First-principles data

formula & system & method & remark & base-10 logarithm of the rate constant for desorption of the intact molecule in s⁻¹ at 150 °C & base-10 logarithm of the rate constant for desorption of the intact molecule in s⁻¹ at 250 °C & base-10 logarithm of the rate constant for desorption of the intact molecule in s⁻¹ at 350 °C \\
\hline
amorphous HfO$_2$ with 6.7 OH per 100 Å² of surface & HfI4 adsorbed on a full inhibitor layer of bis(dimethylamino)dimethylsilane (bound by SiMe2(NMe2)2 + H* → SiC4H12N* + C2H7N; 1.7 per nm²), less one molecule per cell,, 1.19 nm² cell & transition-state theory on rev-vdW-DF2//r²SCAN+rVV10 & not checked against measurements; one patch of a glass that a learned potential made; with estimated vibrations & 6.1 & 8.5 & 10.2 \\